DFT results

crystal  symmetry  system  functional  result
orthorhombic Pd3S  No. 63  spin-orbit: if heavy  r2SCAN meta-GGA  logarithmic mean energy of the phonons that couple in r2SCAN, with any correction for spin-orbit coupling 12.6 meV; product of λ and the phonons' mean square energy in r2SCAN, with any correction for spin-orbit coupling 73 meV²
tetragonal CaRh2P2  No. 139  spin-orbit: if heavy  r2SCAN meta-GGA  logarithmic mean energy of the phonons that couple in r2SCAN, with any correction for spin-orbit coupling 23.9 meV; London penetration depth without defects in r2SCAN, with any correction for spin-orbit coupling 84 nm; coherence length without defects in r2SCAN, with any correction for spin-orbit coupling 80 nm; spread of the superconducting gap over the Fermi surface in r2SCAN, with any correction for spin-orbit coupling 61 %; product of λ and the phonons' mean square energy in r2SCAN, with any correction for spin-orbit coupling 492 meV²
Ti2Mo2C3  C2/m  spin-orbit: if heavy  r2SCAN meta-GGA  logarithmic mean energy of the phonons that couple in r2SCAN, with any correction for spin-orbit coupling 32.3 meV; London penetration depth without defects in r2SCAN, with any correction for spin-orbit coupling 57 nm; coherence length without defects in r2SCAN, with any correction for spin-orbit coupling 2560 nm; product of λ and the phonons' mean square energy in r2SCAN, with any correction for spin-orbit coupling 715 meV²
orthorhombic YTcRu  No. 46  spin-orbit: if heavy  r2SCAN meta-GGA  logarithmic mean energy of the phonons that couple in r2SCAN, with any correction for spin-orbit coupling 11.8 meV; London penetration depth without defects in r2SCAN, with any correction for spin-orbit coupling 64 nm; coherence length without defects in r2SCAN, with any correction for spin-orbit coupling 32 nm; spread of the superconducting gap over the Fermi surface in r2SCAN, with any correction for spin-orbit coupling 64 %; product of λ and the phonons' mean square energy in r2SCAN, with any correction for spin-orbit coupling 212 meV²
AgGaAl  F-43m  spin-orbit: if heavy  r2SCAN meta-GGA  logarithmic mean energy of the phonons that couple in r2SCAN, with any correction for spin-orbit coupling 7.6 meV; London penetration depth without defects in r2SCAN, with any correction for spin-orbit coupling 32 nm; coherence length without defects in r2SCAN, with any correction for spin-orbit coupling 410 nm; spread of the superconducting gap over the Fermi surface in r2SCAN, with any correction for spin-orbit coupling 33 %; product of λ and the phonons' mean square energy in r2SCAN, with any correction for spin-orbit coupling 153 meV²
tetragonal TiNbAl2  No. 123  spin-orbit: if heavy  r2SCAN meta-GGA  logarithmic mean energy of the phonons that couple in r2SCAN, with any correction for spin-orbit coupling 16.3 meV; London penetration depth without defects in r2SCAN, with any correction for spin-orbit coupling 46 nm; coherence length without defects in r2SCAN, with any correction for spin-orbit coupling 448 nm; spread of the superconducting gap over the Fermi surface in r2SCAN, with any correction for spin-orbit coupling 175 %; product of λ and the phonons' mean square energy in r2SCAN, with any correction for spin-orbit coupling 246 meV²; depairing current density without defects 11 MA/cm²
tetragonal Mo2Si  No. 140  spin-orbit: if heavy  r2SCAN meta-GGA  logarithmic mean energy of the phonons that couple in r2SCAN, with any correction for spin-orbit coupling 20.3 meV; London penetration depth without defects in r2SCAN, with any correction for spin-orbit coupling 53 nm; coherence length without defects in r2SCAN, with any correction for spin-orbit coupling 71 nm; spread of the superconducting gap over the Fermi surface in r2SCAN, with any correction for spin-orbit coupling 37 %; product of λ and the phonons' mean square energy in r2SCAN, with any correction for spin-orbit coupling 368 meV²
CoRu3B6  P3m1  spin-orbit: if heavy  r2SCAN meta-GGA  logarithmic mean energy of the phonons that couple in r2SCAN, with any correction for spin-orbit coupling 16.2 meV; product of λ and the phonons' mean square energy in r2SCAN, with any correction for spin-orbit coupling 237 meV²
hexagonal Nb4CP3  No. 194  spin-orbit: if heavy  r2SCAN meta-GGA  logarithmic mean energy of the phonons that couple in r2SCAN, with any correction for spin-orbit coupling 27.8 meV; product of λ and the phonons' mean square energy in r2SCAN, with any correction for spin-orbit coupling 321 meV²
Sc3Zr4Tc16Zn  P3m1  spin-orbit: if heavy  r2SCAN meta-GGA  logarithmic mean energy of the phonons that couple in r2SCAN, with any correction for spin-orbit coupling 15.0 meV; London penetration depth without defects in r2SCAN, with any correction for spin-orbit coupling 95 nm; coherence length without defects in r2SCAN, with any correction for spin-orbit coupling 7 nm; spread of the superconducting gap over the Fermi surface in r2SCAN, with any correction for spin-orbit coupling 25 %; product of λ and the phonons' mean square energy in r2SCAN, with any correction for spin-orbit coupling 419 meV²
monoclinic Y2BC  No. 12  spin-orbit: if heavy  r2SCAN meta-GGA  logarithmic mean energy of the phonons that couple in r2SCAN, with any correction for spin-orbit coupling 28.5 meV; product of λ and the phonons' mean square energy in r2SCAN, with any correction for spin-orbit coupling 593 meV²
Nb2In2N  P63/mmc  spin-orbit: if heavy  r2SCAN meta-GGA  logarithmic mean energy of the phonons that couple in r2SCAN, with any correction for spin-orbit coupling 19.9 meV; London penetration depth without defects in r2SCAN, with any correction for spin-orbit coupling 72 nm; coherence length without defects in r2SCAN, with any correction for spin-orbit coupling 27 nm; spread of the superconducting gap over the Fermi surface in r2SCAN, with any correction for spin-orbit coupling 57 %; product of λ and the phonons' mean square energy in r2SCAN, with any correction for spin-orbit coupling 760 meV²; depairing current density without defects 72 MA/cm²
rhombohedral CoCuSi4  No. 166  spin-orbit: if heavy  r2SCAN meta-GGA  logarithmic mean energy of the phonons that couple in r2SCAN, with any correction for spin-orbit coupling 14.8 meV; London penetration depth without defects in r2SCAN, with any correction for spin-orbit coupling 41 nm; coherence length without defects in r2SCAN, with any correction for spin-orbit coupling 1477 nm; product of λ and the phonons' mean square energy in r2SCAN, with any correction for spin-orbit coupling 248 meV²
MnP-type PdSi  Pnma  spin-orbit: if heavy  r2SCAN meta-GGA  logarithmic mean energy of the phonons that couple in r2SCAN, with any correction for spin-orbit coupling 16.9 meV; London penetration depth without defects in r2SCAN, with any correction for spin-orbit coupling 42 nm; coherence length without defects in r2SCAN, with any correction for spin-orbit coupling 6072 nm; product of λ and the phonons' mean square energy in r2SCAN, with any correction for spin-orbit coupling 178 meV²
tetragonal ZrNbN  No. 123  spin-orbit: if heavy  r2SCAN meta-GGA  logarithmic mean energy of the phonons that couple in r2SCAN, with any correction for spin-orbit coupling 20.5 meV; London penetration depth without defects in r2SCAN, with any correction for spin-orbit coupling 56 nm; coherence length without defects in r2SCAN, with any correction for spin-orbit coupling 48 nm; spread of the superconducting gap over the Fermi surface in r2SCAN, with any correction for spin-orbit coupling 40 %; product of λ and the phonons' mean square energy in r2SCAN, with any correction for spin-orbit coupling 600 meV²
hexagonal Sr4CdSi7  No. 187  spin-orbit: if heavy  r2SCAN meta-GGA  logarithmic mean energy of the phonons that couple in r2SCAN, with any correction for spin-orbit coupling 13.6 meV; London penetration depth without defects in r2SCAN, with any correction for spin-orbit coupling 76 nm; coherence length without defects in r2SCAN, with any correction for spin-orbit coupling 49 nm; spread of the superconducting gap over the Fermi surface in r2SCAN, with any correction for spin-orbit coupling 46 %; product of λ and the phonons' mean square energy in r2SCAN, with any correction for spin-orbit coupling 360 meV²